compound; theory; remark; per-atom formation energy [eV atom⁻¹]
amorphous silicon aluminum yttrium oxide (Al/(Si+Al+Y) = 0.25, Y/(Si+Al+Y) = 0.07); DFT-r2SCAN; a learned potential made the glass; -3.006
amorphous As27Ge18Si13Se34.9Te7.1; r2SCAN+D3; a learned potential made the glass; -0.0943
amorphous aluminum tantalum silicon oxide (Ta/(Al+Ta+Si) = 0.37, Si/(Al+Ta+Si) = 0.13); DFT-r2SCAN; a learned potential made the glass; -3.015
amorphous Ge26Si10S64; r2SCAN+D3; a learned potential made the glass; -0.378
a-Se-As (18 at.% As, balance Se); r2SCAN+D3; a learned potential made the glass; 0.0422
a-Se-As-S (18 at.% As and 13.1 at.% S, balance Se); r2SCAN+D3; a learned potential made the glass; 0.0460
amorphous Al54Si37Ta9 oxide; DFT-r2SCAN; a learned potential made the glass; -3.002
a-Te-Se-Ga-Ge-Si (28.1 at.% Se, 15 at.% Ga, 7 at.% Ge and 6 at.% Si, balance Te); r2SCAN+D3; a learned potential made the glass; -0.201
a-SiAlON (23.1 at.% Si, 15.4 at.% Al, 45.5 at.% O and 16 at.% N); DFT-r2SCAN; a learned potential made the glass; -2.428
amorphous aluminum silicon oxide (Si/(Al+Si) = 0.44); DFT-r2SCAN; a learned potential made the glass; -2.999
amorphous Ge22S78; r2SCAN+D3; a learned potential made the glass; -0.171
a-SiYON (27.5 at.% Si, 9.7 at.% Y, 49.7 at.% O and 13.2 at.% N); DFT-r2SCAN; a learned potential made the glass; -2.694